When Gd-doped layered hexagonal GaN (33.3% of cation sites, layers held flat) (clamped to the wurtzite phase's (0001) plane at -3% biaxial strain, one quasi-random Ga32Gd16N48 cell) is calculated with r²SCAN+rVV10, the effective number of nearest neighbors of Ga is 3.3, the mean Ga bond length is 1.890 angstrom, the effective number of nearest neighbors of Gd is 4.2, the mean Gd bond length is 2.287 angstrom, the effective number of nearest neighbors of N is 2.8 and the mean N bond length is 1.935 angstrom.
When GaN in the NaCl (B1) structure containing 8.33% magnesium and 8.33% germanium on the metal sites (stress-free, one quasi-random Ga40Mg4Ge4N48 cell) is calculated with r²SCAN+rVV10, the effective number of nearest neighbors of Ga is 5.9, the mean Ga bond length is 2.104 angstrom, the effective number of nearest neighbors of Ge is 6.0, the mean Ge bond length is 2.035 angstrom, the effective number of nearest neighbors of Mg is 6.0 and the mean Mg bond length is 2.181 angstrom.
We ran r²SCAN+rVV10 on layered hexagonal GaN co-doped with 16.7 cat% Zn and 16.7 cat% Zr, held flat (clamped to the wurtzite phase's (0001) plane at +2% biaxial strain, one quasi-random Ga32Zn8Zr8N48 cell) and found that its effective number of nearest neighbors of Ga is 3.3, its mean Ga bond length is 1.913 angstrom, its effective number of nearest neighbors of Zn is 3.2, its mean Zn bond length is 1.977 angstrom, its effective number of nearest neighbors of Zr is 4.2 and its mean Zr bond length is 2.076 angstrom.
When cubic zinc-blende GaN with 12.5% of the cations substituted by Li and 25% by Zr (stress-free, one quasi-random Ga30Zr12Li6N48 cell) is calculated with r²SCAN+rVV10, the effective number of nearest neighbors of Ga is 3.8, the mean Ga bond length is 1.953 angstrom, the effective number of nearest neighbors of Li is 3.7, the mean Li bond length is 2.058 angstrom, the effective number of nearest neighbors of Zr is 3.9 and the mean Zr bond length is 2.061 angstrom.
We ran r²SCAN+rVV10 on polar orthorhombic (Pca21) Hf0.75Zr0.25O2 with Ga on 12.5% of the cation sites and compensating vacancies on 3.12% of the O sites (stress-free, one quasi-random Hf21Zr7Ga4O62 cell) and found that its effective number of nearest neighbors of Ga is 5.1, its mean Ga bond length is 1.958 angstrom, its effective number of nearest neighbors of Hf is 6.3, its mean Hf bond length is 2.113 angstrom, its effective number of nearest neighbors of Zr is 6.6 and its mean Zr bond length is 2.137 angstrom.
We ran r²SCAN+rVV10 on layered hexagonal (held flat) GaN with Li on 12.5% of the cation sites and Si on 25% of the cation sites (stress-free, one quasi-random Ga30Si12Li6N48 cell) and found that its effective number of nearest neighbors of Ga is 3.9, its mean Ga bond length is 1.950 angstrom, its effective number of nearest neighbors of Li is 4.2, its mean Li bond length is 2.063 angstrom, its effective number of nearest neighbors of Si is 4.0 and its mean Si bond length is 1.792 angstrom.
We ran r²SCAN+rVV10 on layered hexagonal GaN co-doped with 16.7 cat% Be and 16.7 cat% Zr, held flat (stress-free, one quasi-random Ga32Be8Zr8N48 cell) and found that its effective number of nearest neighbors of Ga is 3.5, its mean Ga bond length is 1.940 angstrom, its effective number of nearest neighbors of Be is 3.0, its mean Be bond length is 1.757 angstrom, its effective number of nearest neighbors of Zr is 4.2 and its mean Zr bond length is 2.084 angstrom.
When wurtzite GaN alloyed with Fe at 16.7% of the cation sites (stress-free, one quasi-random Ga40Fe8N48 cell) is calculated with r²SCAN+rVV10 (remark: an electronic state is unsure), the effective number of nearest neighbors of Ga is 4.0, the mean Ga bond length is 1.945 angstrom, the effective number of nearest neighbors of Fe is 4.0, the mean Fe bond length is 1.967 angstrom, the effective number of nearest neighbors of N is 4.0 and the mean N bond length is 1.948 angstrom.
We ran r²SCAN+rVV10 on P21/c Hf0.5Zr0.5O2 with 6.25% of the cations replaced by Ga and 6.25% by P (stress-free, one quasi-random Hf14Zr14Ga2P2O64 cell) and found that its effective number of nearest neighbors of Ga is 4.9, its mean Ga bond length is 1.954 angstrom, its effective number of nearest neighbors of Hf is 6.4, its mean Hf bond length is 2.115 angstrom, its effective number of nearest neighbors of Zr is 6.3 and its mean Zr bond length is 2.124 angstrom.